| Compound | Space group | Case | Functional | Remark | Result |
|---|---|---|---|---|---|
| monoclinic hafnium oxide | - | Ti_Hf–V_O, O site type: 4 × Hf at mean 2.20 Å, spin polarization 1 μB at q = -1 and 2 μB at q = -2 | DFT-r2SCAN | the host also self-traps holes; such energies were too low in their lab check | Eem for hole capture at q = -2 (vertical, if radiative) 3.62 eV |
| monoclinic zirconia | P2₁/c, no. 14 | As_O center, at the O site with 3 Zr neighbors (average distance 2.09 Å), spin moment 0 μB in the +1 charge state and 1 μB in the 0 charge state, with the +1 charge state in a metastable structure | DFT-HSE06 | it has rearranged away from the named sites; one charge is never the lowest (negative U); the host also self-traps holes; such energies were too low in their lab check | Eem for hole capture at q = 0 (vertical, if radiative) 2.00 eV; vertical photoionization energy for hole emission from charge state +1 5.19 eV |